Computed values

The (11-20) surface of La2PTe (space group R3m) (17.0 Å film) was studied in DFT-r2SCAN, where its density of states within about 0.2 eV of the Fermi energy equals 0.568 states/eV per atom.
Within WC, a (100)-oriented NiSi2P3 surface (space group Imm2, No. 44) (slab thickness = 7.0 Å) (remark: doubtful) is found to have a density of states within about 0.2 eV of the Fermi energy of 0.259 states/eV per atom.
AuPtFe2 (space group P4/mmm, No. 123) was studied in DFT-PBEsol, where its density of states within about 0.2 eV of the Fermi energy equals 0.728 states/eV per atom, its mean magnitude of the group velocity on the Fermi surface equals 3.932 10⁵ m/s, its spin polarization near the Fermi level equals -54.29 % and its maximum local spin moment equals 2.846 μB.
Ag3Au2Pd2 (space group C2/m, No. 12) was studied in MS-B86bl, where its density of states within about 0.2 eV of the Fermi energy equals 0.314 states/eV per atom.
a (010)-oriented Zn2Ir3Y3Mg surface (space group Amm2, No. 38) (slab thickness = 18.3 Å) was studied in HSE12s, where its density of states within about 0.2 eV of the Fermi energy equals 0.367 states/eV per atom.
Within r2SCAN+D3(BJ), Mo2SiGe3 (space group Cm) is found to have a density of states within about 0.2 eV of the Fermi energy of 0.115 states/eV per atom.
a (0001)-oriented Zn3Mg4 surface (space group P63/m, No. 176) (slab thickness = 11.5 Å) was studied in DFT-r2SCAN, where its density of states within about 0.2 eV of the Fermi energy equals 0.390 states/eV per atom.
a (11-20)-oriented AgAuPt2Sc4 surface (space group R-3m, No. 166) (slab thickness = 11.7 Å) was studied in DFT (LDA), where its density of states within about 0.2 eV of the Fermi energy equals 0.764 states/eV per atom.
ordered TiIn0.5Ga0.5 (space group P4/mmm, No. 123) was studied in DFT-r2SCAN, where its density of states within about 0.2 eV of the Fermi energy equals 0.676 states/eV per atom and its mean magnitude of the group velocity on the Fermi surface equals 3.557 10⁵ m/s.
The (010) surface of Fe2C (diiron carbide) (space group Pbcm, No. 57) (slab thickness = 7.3 Å) was studied in GAM, where its density of states within about 0.2 eV of the Fermi energy equals 0.677 states/eV per atom, its spin polarization near the Fermi level equals -29.00 % and its maximum local spin moment equals 3.054 μB.
a (110)-oriented PdRh5 surface (space group P4/mmm, No. 123) (slab thickness = 3.8 Å) was studied in DFT-PBEsol, where its density of states within about 0.2 eV of the Fermi energy equals 2.275 states/eV per atom.
A freestanding sheet of Ti2NbTe6 (space group C2/m, No. 12) (number of layers: 2) was studied in DFT (LDA), where its density of states within about 0.2 eV of the Fermi energy equals 0.631 states/eV per atom.
A (10-11)-oriented slab of Ni2PtCo2 (film thickness ~9 Å, plane indexed on the ordered lattice, Fe replacing the outermost Co atoms) was studied in DFT-PBEsol, where its density of states within about 0.2 eV of the Fermi energy equals 1.303 states/eV per atom, its spin polarization near the Fermi level equals -71.57 % and its maximum local spin moment equals 2.979 μB.
Within r2SCAN+SOC, Pt5Au (space group P4/mmm) is found to have a density of states within about 0.2 eV of the Fermi energy of 1.269 states/eV per atom.
A (100) film of BaMg2Ge2 (about 9 Å thick, with Al for the outermost Mg) was studied in DFT-r2SCAN, where its density of states within about 0.2 eV of the Fermi energy equals 0.382 states/eV per atom.
Within DFT-PBEsol, a (110)-oriented NiRhY4 surface (space group C2/c, No. 15) (slab thickness = 12.4 Å) is found to have a density of states within about 0.2 eV of the Fermi energy of 1.097 states/eV per atom.
Within v2-sregTM, a (010)-oriented CrCoP2 surface (space group Pmc21, No. 26) (slab thickness = 11.5 Å) is found to have a density of states within about 0.2 eV of the Fermi energy of 0.661 states/eV per atom, a spin polarization near the Fermi level of -21.75 % and a maximum local spin moment of 1.510 μB.
a (11-20)-oriented AlZnV4C2 surface (space group P-6m2, No. 187) (slab thickness = 4.3 Å) was studied in DFT-r2SCAN, where its density of states within about 0.2 eV of the Fermi energy equals 0.542 states/eV per atom.
Within DFT-HSE06, GaRhRuZr (space group F-43m, No. 216) is found to have a density of states within about 0.2 eV of the Fermi energy of 0.046 states/eV per atom.
Within DFT-HSE06, the (110) surface of ScPtNiSn (space group F-43m) (6.8 Å film) is found to have a density of states within about 0.2 eV of the Fermi energy of 0.386 states/eV per atom.
Within DFT-PBEsol, PtCu2Al (space group F-43m) is found to have a density of states within about 0.2 eV of the Fermi energy of 0.319 states/eV per atom, a mean magnitude of the group velocity on the Fermi surface of 10.09 10⁵ m/s, an elastic stiffness coefficient c11 of 175.4 GPa, an elastic stiffness coefficient c12 of 187.4 GPa and an elastic stiffness coefficient c44 of 97.48 GPa.
Zn3Ni2Ti2 (space group R-3m, No. 166) was studied in DFT-PBEsol, where its density of states within about 0.2 eV of the Fermi energy equals 0.423 states/eV per atom, its arithmetic mean of the Voigt and Reuss shear moduli equals 41.67 GPa, its VRH-averaged elastic modulus E equals 113.3 GPa, its elastic stiffness coefficient c11 equals 225.2 GPa, its elastic stiffness coefficient c12 equals 113.2 GPa and its elastic stiffness coefficient c13 equals 77.27 GPa.
Within DFT-r2SCAN, a (100)-oriented Ru5V3 surface (space group Pbam, No. 55) (slab thickness = 10.4 Å) is found to have a density of states within about 0.2 eV of the Fermi energy of 0.684 states/eV per atom.
The (110) surface of V3Ru2 (space group P4/mmm) (6.3 Å film) was studied in r2SCAN+rVV10 (remark: doubtful), where its density of states within about 0.2 eV of the Fermi energy equals 1.012 states/eV per atom.